Relaxed structures from a DFT study of Au on B's site at the B core of the 30° Shockley partial in BAs (F-43m)

They can include metastable forms and reference structures, such as a clean host or a free molecule. Learned potentials proposed many of the starting structures, and made any amorphous part.

The defect in the dipole's cell (As288AuB287, charge +2), relaxed in r2SCAN:
576
Lattice="18.0959 -16.6167 0.8433 17.1672 16.6167 -0.6945 0 0 13.5337" pbc="T T T"
As 10.553 7.944 -0.263
B 12.527 8.63 -0.171
B 24.253 8.639 -0.215
As 12.547 10.716 -0.152
B 14.576 3.103 -0.053
As 14.525 5.176 -0.113
As 20.391 5.179 -0.088
B 16.48 5.864 -0.091
B 22.328 5.881 -0.132
As 16.462 7.936 -0.107
As 22.311 7.941 -0.147
B 18.417 8.624 -0.103
As 18.424 10.695 -0.083
B 14.523 11.394 -0.094
B 20.376 11.383 -0.102
As 18.502 2.412 -0.012
B 20.436 3.11 -0.035
As 14.578 13.469 -0.028
As 20.404 13.454 -0.049
B 16.551 14.166 -0.005
As 16.661 -0.354 0.093
As 22.464 -0.344 0.128
B 12.8 0.331 0.08
B 18.593 0.341 0.078
B 24.366 0.384 0.138
As 10.907 -0.388 0.152
B 10.94 -2.473 0.256
B 22.634 -2.42 0.253
As 24.702 -5.871 0.393
B 9.05 -5.304 0.398
As 9.052 -3.282 0.394
As 7.087 -5.934 0.493
B 26.676 -5.156 0.491
As 26.675 -3.051 0.459
B 5.177 -2.473 0.601
As 5.231 -0.372 0.734
B 28.696 -2.384 0.757
B 3.35 0.352 0.817
As 34.781 -0.356 0.952
B 32.864 0.358 0.999
As 3.551 2.434 1.001
As 28.836 -0.295 1.119
B 5.555 3.109 1.08
As 5.596 5.187 1.157
B 29.112 3.184 1.287
As 29.139 5.236 1.319
B 7.581 5.849 1.323
B 9.566 8.65 1.396
As 9.649 2.363 1.499
As 27.176 2.532 1.494
As 11.564 5.167 1.497
B 25.23 5.932 1.46
As 13.516 7.941 1.537
As 25.23 7.977 1.453
B 11.608 3.088 1.567
B 23.334 3.141 1.61
As 17.464 5.174 1.612
As 23.304 5.207 1.554
B 13.527 5.862 1.558
B 19.41 5.866 1.602
As 19.391 7.933 1.586
B 15.481 8.626 1.579
B 21.337 8.624 1.556
As 15.496 10.702 1.6
As 21.338 10.686 1.571
B 17.458 11.391 1.617
As 8.096 -0.565 1.743
As 15.571 2.411 1.666
As 21.411 2.424 1.667
B 17.514 3.104 1.666
As 17.504 13.465 1.675
B 19.461 14.162 1.668
As 15.8 -14.171 1.844
B 17.757 -13.473 1.834
As 13.746 -0.362 1.807
As 19.564 -0.352 1.792
As 25.367 -0.301 1.824
B 9.906 0.311 1.81
B 15.676 0.34 1.777
B 21.476 0.35 1.781
As 17.801 -11.402 1.902
B 19.763 -10.714 1.922
B 15.865 -7.947 1.945
As 15.847 -5.879 1.937
B 17.792 -5.189 1.928
As 17.743 -3.119 1.883
B 13.838 -2.435 1.889
B 19.684 -2.425 1.887
B 13.915 -10.699 1.952
As 13.919 -8.636 1.974
As 19.778 -8.64 1.951
B 21.742 -7.956 1.996
As 21.731 -5.878 1.983
B 11.945 -5.212 1.99
B 23.694 -5.183 2.049
As 11.913 -3.144 1.95
As 23.655 -3.104 1.987
As 25.694 -8.669 2.145
B 10.019 -7.978 2.078
As 10.013 -5.928 2.083
B 8.07 -2.571 2.076
B 25.608 -2.369 2.053
As 27.677 -5.868 2.218
B 6.115 -5.252 2.209
As 6.129 -3.2 2.244
B 27.149 0.574 2.171
B 29.662 -5.199 2.368
As 29.707 -3.115 2.436
B 6.35 0.315 2.405
B 31.712 -2.442 2.509
As 2.394 -0.361 2.488
B 0.478 0.352 2.53
As 31.909 -0.355 2.667
B 30.028 0.351 2.733
As 6.558 2.384 2.765
As 30.086 2.454 2.912
B 28.165 5.925 3.03
B 8.579 3.024 3.095
B 26.2 3.294 3.142
As 8.579 5.134 3.059
As 26.202 5.3 3.131
As 10.554 7.944 3.12
B 10.554 5.847 3.154
As 22.312 7.945 3.237
B 12.527 8.631 3.212
B 24.255 8.64 3.171
As 12.546 10.716 3.229
As 12.619 2.4 3.308
As 24.317 2.463 3.295
B 14.571 3.101 3.333
As 14.522 5.174 3.272
As 20.391 5.182 3.297
B 16.478 5.863 3.294
B 22.328 5.885 3.253
As 16.462 7.936 3.276
B 18.417 8.625 3.281
As 18.427 10.697 3.299
B 14.522 11.395 3.291
B 20.381 11.386 3.281
As 20.419 13.458 3.331
B 24.345 0.371 3.444
As 18.502 2.414 3.374
B 20.435 3.114 3.351
As 14.573 13.471 3.355
B 16.546 14.167 3.381
As 18.711 -14.176 3.514
B 20.684 -13.477 3.543
As 16.666 -0.353 3.481
As 22.46 -0.34 3.49
B 12.741 0.331 3.486
B 18.591 0.343 3.468
B 14.853 -13.462 3.56
As 14.884 -11.394 3.622
As 20.736 -11.405 3.614
B 16.833 -10.706 3.604
As 16.843 -8.636 3.632
B 18.796 -7.948 3.638
As 18.781 -5.877 3.629
B 14.868 -5.191 3.628
As 14.824 -3.123 3.584
As 20.686 -3.117 3.602
B 10.926 -2.46 3.644
B 16.757 -2.425 3.562
B 22.632 -2.411 3.631
As 10.81 -0.394 3.557
B 22.712 -10.726 3.679
As 11.003 -8.647 3.742
As 22.733 -8.643 3.704
B 12.944 -7.95 3.678
As 12.93 -5.889 3.671
B 20.735 -5.189 3.654
B 24.707 -7.958 3.802
As 24.711 -5.862 3.772
B 9.025 -5.237 3.789
As 9.014 -3.17 3.787
As 26.701 -3.038 3.814
As 7.084 -5.924 3.879
B 26.687 -5.145 3.861
B 5.207 -2.478 3.982
B 27.233 0.572 4.004
B 28.739 -2.395 4.119
As 5.348 -0.392 4.092
B 3.422 0.343 4.17
As 34.77 -0.356 4.354
As 29.002 -0.32 4.375
B 32.856 0.354 4.392
As 3.564 2.428 4.375
B 5.561 3.104 4.452
As 5.601 5.185 4.535
B 29.139 3.198 4.629
As 27.217 2.527 4.708
As 29.149 5.243 4.687
B 7.584 5.849 4.703
B 25.238 5.935 4.846
As 25.233 7.976 4.847
B 9.566 8.655 4.778
As 9.623 2.353 4.89
As 11.557 5.162 4.883
As 23.31 5.207 4.936
B 13.524 5.859 4.943
As 13.515 7.938 4.92
B 21.334 8.623 4.941
As 25.529 -0.278 5.039
As 15.574 2.412 5.049
As 21.421 2.425 5.049
B 11.595 3.079 4.953
B 23.341 3.143 4.981
As 17.465 5.175 4.997
B 19.409 5.867 4.987
As 19.39 7.934 4.97
B 15.481 8.625 4.962
As 15.498 10.699 4.981
As 21.335 10.683 4.958
B 17.46 11.39 5
B 19.467 14.162 5.046
B 17.515 3.106 5.051
As 17.509 13.464 5.054
As 15.799 -14.171 5.227
B 17.755 -13.47 5.222
As 13.762 -0.361 5.175
As 19.578 -0.35 5.18
B 9.799 0.299 5.248
B 15.683 0.341 5.152
B 21.498 0.352 5.158
As 17.801 -11.399 5.286
B 13.921 -10.691 5.33
B 19.763 -10.71 5.306
As 19.781 -8.635 5.334
B 15.868 -7.943 5.328
As 15.85 -5.876 5.321
B 17.795 -5.185 5.312
As 11.916 -3.144 5.327
As 17.747 -3.116 5.267
B 13.84 -2.433 5.268
B 19.69 -2.422 5.27
As 13.923 -8.631 5.356
B 10.021 -7.978 5.447
B 21.746 -7.949 5.38
As 10.016 -5.93 5.446
As 21.74 -5.869 5.364
B 11.947 -5.211 5.368
B 23.707 -5.17 5.427
As 23.68 -3.085 5.357
B 25.645 -2.347 5.402
As 25.696 -8.667 5.526
B 8.043 -2.564 5.544
As 27.678 -5.862 5.597
B 6.109 -5.257 5.599
As 6.115 -3.208 5.646
B 29.662 -5.199 5.753
As 29.709 -3.117 5.818
As 2.428 -0.361 5.848
B 6.236 0.334 5.846
B 31.706 -2.438 5.896
As 8.036 -0.56 5.91
B 0.515 0.352 5.892
As 31.86 -0.346 6.06
B 29.934 0.38 6.113
As 6.531 2.396 6.16
As 30.058 2.466 6.286
As 8.574 5.137 6.445
B 28.176 5.917 6.407
B 8.568 3.031 6.482
B 26.256 3.167 6.473
As 26.234 5.231 6.489
B 10.551 5.849 6.538
As 10.552 7.947 6.503
B 22.329 5.881 6.633
As 22.312 7.941 6.62
B 12.528 8.629 6.595
B 24.252 8.641 6.552
As 12.548 10.712 6.609
B 24.481 0.406 6.728
As 12.627 2.402 6.688
As 24.344 2.462 6.657
B 14.575 3.105 6.715
B 20.439 3.111 6.731
As 14.524 5.177 6.656
As 20.392 5.18 6.679
B 16.479 5.866 6.678
As 16.461 7.937 6.661
B 18.416 8.625 6.666
As 18.423 10.696 6.685
B 14.525 11.393 6.672
B 20.375 11.384 6.667
As 14.583 13.467 6.731
As 20.403 13.455 6.719
As 22.549 -0.336 6.835
B 12.797 0.332 6.849
As 18.505 2.414 6.757
B 16.556 14.167 6.76
As 18.721 -14.175 6.892
B 14.842 -13.465 6.942
B 20.692 -13.478 6.921
B 16.757 -2.424 6.945
As 10.905 -0.387 6.921
As 16.663 -0.353 6.867
B 18.595 0.342 6.852
As 14.88 -11.394 7.002
As 20.74 -11.405 6.994
B 16.833 -10.706 6.987
As 16.844 -8.634 7.014
B 18.799 -7.946 7.022
As 18.787 -5.873 7.011
B 14.865 -5.189 7.012
B 20.744 -5.183 7.036
As 14.821 -3.12 6.968
As 20.702 -3.109 6.981
B 10.939 -2.472 7.023
B 22.659 -2.408 7.004
B 22.715 -10.728 7.06
As 11 -8.645 7.122
As 22.735 -8.644 7.085
B 12.943 -7.95 7.06
As 12.926 -5.887 7.054
B 24.708 -7.957 7.184
As 24.713 -5.86 7.152
B 9.05 -5.302 7.165
B 26.687 -5.142 7.243
As 9.052 -3.282 7.162
As 26.701 -3.031 7.191
As 7.087 -5.932 7.262
B 5.176 -2.473 7.37
B 28.728 -2.399 7.505
As 5.23 -0.372 7.502
B 3.348 0.353 7.584
As 34.805 -0.356 7.713
B 32.9 0.357 7.738
As 28.973 -0.322 7.794
As 3.55 2.435 7.768
B 5.554 3.11 7.847
As 5.596 5.188 7.923
B 29.141 3.193 8.029
As 29.152 5.242 8.074
B 7.581 5.851 8.089
As 27.205 2.559 8.169
B 25.245 5.92 8.2
As 25.236 7.969 8.215
B 9.564 8.657 8.162
As 9.648 2.363 8.267
B 11.607 3.089 8.334
As 11.563 5.168 8.264
As 23.315 5.201 8.311
B 13.527 5.864 8.326
As 13.515 7.942 8.305
B 15.48 8.628 8.347
B 21.338 8.623 8.323
As 21.339 10.685 8.339
As 15.572 2.412 8.434
As 21.433 2.422 8.424
B 17.516 3.104 8.433
B 23.354 3.134 8.356
As 17.466 5.175 8.38
B 19.412 5.866 8.37
As 19.392 7.933 8.354
As 15.494 10.703 8.368
B 17.457 11.393 8.386
As 17.502 13.466 8.444
B 19.459 14.162 8.437
As 8.095 -0.565 8.511
As 19.609 -0.35 8.549
As 25.443 -0.318 8.47
B 15.676 0.341 8.545
B 21.55 0.352 8.524
B 27.274 0.568 8.464
As 15.805 -14.17 8.602
B 17.759 -13.471 8.601
As 17.753 -3.114 8.647
B 19.699 -2.421 8.649
As 13.746 -0.362 8.575
B 9.904 0.312 8.577
As 17.804 -11.4 8.667
B 13.923 -10.692 8.715
B 19.765 -10.712 8.688
As 13.924 -8.631 8.738
As 19.781 -8.637 8.716
B 15.869 -7.942 8.711
As 15.852 -5.875 8.702
As 21.739 -5.874 8.747
B 17.799 -5.184 8.693
As 11.913 -3.144 8.717
As 23.673 -3.103 8.745
B 13.838 -2.434 8.656
B 10.022 -7.98 8.839
B 21.746 -7.953 8.762
As 10.015 -5.929 8.849
B 11.945 -5.212 8.756
B 23.704 -5.181 8.811
B 8.069 -2.571 8.843
B 25.639 -2.38 8.803
As 25.694 -8.666 8.91
As 27.674 -5.858 8.983
B 6.115 -5.253 8.977
As 6.129 -3.201 9.013
B 29.664 -5.209 9.133
As 29.719 -3.132 9.19
B 6.348 0.316 9.173
B 31.724 -2.444 9.271
As 2.394 -0.361 9.259
B 0.478 0.351 9.301
As 31.971 -0.359 9.41
B 30.098 0.345 9.444
As 6.557 2.384 9.532
As 30.084 2.45 9.67
As 8.578 5.135 9.826
B 28.172 5.918 9.791
B 8.578 3.026 9.861
B 26.212 3.27 9.888
As 26.209 5.301 9.883
B 10.553 5.849 9.921
As 10.552 7.948 9.888
B 24.261 8.631 9.934
As 14.522 5.175 10.039
B 22.337 5.877 10.015
As 16.462 7.936 10.043
As 22.316 7.94 10.002
B 12.526 8.632 9.982
B 18.417 8.625 10.048
As 12.543 10.718 10
B 20.381 11.386 10.048
As 12.618 2.4 10.075
As 18.511 2.413 10.137
As 24.318 2.47 10.059
B 14.571 3.101 10.1
B 20.447 3.108 10.111
As 20.397 5.178 10.061
B 16.478 5.864 10.061
As 18.427 10.697 10.067
B 14.519 11.396 10.061
As 14.57 13.473 10.127
As 20.418 13.458 10.099
As 16.679 -0.353 10.241
As 22.525 -0.347 10.25
B 18.613 0.342 10.224
B 24.449 0.388 10.222
B 16.543 14.167 10.152
As 18.709 -14.176 10.281
B 14.852 -13.464 10.326
B 20.683 -13.478 10.31
As 14.826 -3.122 10.349
B 16.762 -2.425 10.326
As 10.809 -0.394 10.324
B 12.74 0.331 10.252
As 14.886 -11.393 10.385
As 20.735 -11.406 10.381
B 16.836 -10.707 10.37
B 22.711 -10.727 10.446
As 16.844 -8.635 10.397
B 12.946 -7.953 10.443
B 18.799 -7.948 10.405
As 12.93 -5.888 10.436
As 18.784 -5.875 10.394
B 14.87 -5.192 10.394
B 20.741 -5.189 10.419
As 20.696 -3.114 10.365
B 10.926 -2.461 10.41
B 22.654 -2.42 10.395
As 11.004 -8.646 10.506
As 22.731 -8.645 10.47
As 24.706 -5.865 10.54
B 24.705 -7.96 10.569
As 7.086 -5.929 10.645
B 9.026 -5.24 10.554
B 26.681 -5.144 10.636
As 9.014 -3.172 10.554
As 26.69 -3.033 10.603
Au 27.006 0.406 10.625
B 5.206 -2.478 10.75
B 28.749 -2.434 10.879
As 5.346 -0.391 10.861
B 3.42 0.342 10.941
As 29.174 -0.388 11.095
As 34.766 -0.356 11.131
As 3.563 2.428 11.143
B 32.844 0.353 11.17
B 5.561 3.103 11.219
As 5.6 5.184 11.302
B 29.139 3.181 11.41
As 29.144 5.256 11.46
B 7.583 5.848 11.471
B 9.564 8.654 11.548
As 27.181 2.711 11.569
As 11.557 5.162 11.649
B 25.243 5.915 11.615
As 25.234 7.968 11.613
As 9.622 2.353 11.656
B 11.595 3.079 11.719
As 23.309 5.202 11.706
B 13.524 5.859 11.71
As 13.514 7.939 11.688
As 19.391 7.932 11.735
B 15.48 8.625 11.729
B 21.337 8.621 11.705
As 15.496 10.701 11.75
As 21.336 10.682 11.723
As 15.575 2.411 11.813
As 21.422 2.422 11.816
B 17.518 3.104 11.814
B 23.344 3.136 11.758
As 17.467 5.174 11.761
B 19.413 5.865 11.751
B 17.46 11.39 11.767
As 17.507 13.464 11.823
B 19.466 14.162 11.814
As 13.764 -0.362 11.937
As 19.591 -0.353 11.936
B 15.687 0.339 11.912
B 21.525 0.349 11.922
As 15.792 -14.172 11.997
B 17.751 -13.474 11.99
As 17.748 -3.116 12.032
B 13.842 -2.435 12.033
B 19.694 -2.425 12.034
B 9.799 0.299 12.014
As 17.799 -11.402 12.053
B 13.926 -10.699 12.098
B 19.76 -10.715 12.073
As 13.919 -8.632 12.123
As 19.776 -8.642 12.101
B 21.739 -7.961 12.147
B 15.868 -7.948 12.095
As 15.848 -5.878 12.087
As 21.727 -5.885 12.133
B 11.947 -5.214 12.134
B 17.796 -5.188 12.078
As 11.916 -3.145 12.093
As 23.646 -3.128 12.139
As 25.309 -0.385 12.103
B 10.022 -7.985 12.213
As 10.016 -5.933 12.213
B 23.688 -5.203 12.2
B 25.609 -2.426 12.232
As 25.693 -8.668 12.294
B 8.043 -2.565 12.31
As 27.67 -5.862 12.372
B 6.111 -5.259 12.364
As 6.116 -3.21 12.412
B 29.653 -5.202 12.526
As 29.701 -3.114 12.612
As 2.422 -0.362 12.62
B 6.237 0.334 12.613
B 31.696 -2.441 12.673
As 8.037 -0.56 12.676
B 0.505 0.351 12.668
As 31.823 -0.347 12.847
B 29.857 0.387 12.932
As 6.532 2.396 12.927
As 30.043 2.469 13.08
B 8.569 3.03 13.249
As 8.574 5.136 13.212
B 28.168 5.91 13.186
B 26.226 3.157 13.33
As 26.218 5.246 13.292
B 10.552 5.847 13.305
As 12.628 2.401 13.454
As 24.309 2.453 13.457
As 18.718 -14.176 13.661
B 14.835 -13.471 13.715
B 20.69 -13.481 13.688
As 14.82 -3.122 13.734
B 16.756 -2.426 13.71
As 14.877 -11.397 13.775
As 20.738 -11.408 13.762
B 16.831 -10.711 13.756
B 22.713 -10.732 13.828
As 16.84 -8.639 13.783
B 12.941 -7.956 13.829
B 18.795 -7.951 13.789
As 12.924 -5.889 13.821
As 18.779 -5.879 13.78
B 14.865 -5.193 13.778
B 20.734 -5.193 13.805
As 20.684 -3.119 13.753
As 10.995 -8.644 13.894
As 22.73 -8.649 13.854
B 24.703 -7.965 13.954
